DFT results

Q: What does HISS + transition-state theory with a kT/h prefactor give for a Si dangling bond (backed by three Si, a centre of the Pb family) near the interface of Si(110) surface covered with SiO2 (0.9 Å into the Si from interface 1, total charge 0, reaction: Si• + H2O → Si-OH + H) (remark: one path at one site in one model; the bonds that change differ from those named; the released atom ends up bonded, not free; not checked against measurements)?
A: The log10 of the ZPE-corrected reverse rate constant in s⁻¹ at 125 °C is 0.3 and the log10 of the ZPE-corrected reverse rate constant in s⁻¹ at 400 °C is 5.7.

Task: estimate the HSE06 + transition-state theory with a kT/h prefactor result for a Si dangling bond (backed by two Si and one O) near the interface of HfO2/SiO2 on Si(001) (0.5 Å into the Si from interface 4, the lower (001) face of Si against SiO2, total charge 0, reaction: Si-H + H2O → Si-OH + H2) (remark: one path at one site in one model; the products have a lower arrangement; not checked against measurements).
Answer: log10 of the ZPE-corrected reverse rate constant in s⁻¹ at 125 °C -4.5 and log10 of the ZPE-corrected reverse rate constant in s⁻¹ at 400 °C 2.9